First-principles data

* a Si vacancy with added 4 H near the interface of Si3N4 on Si(001), 3.8 Å into the Si from interface 1: r²SCAN (remark: one site in one model; not checked against measurements) total binding energy with respect to 4 isolated H atoms (positive = stable), with the charge state held at +1 11.50 eV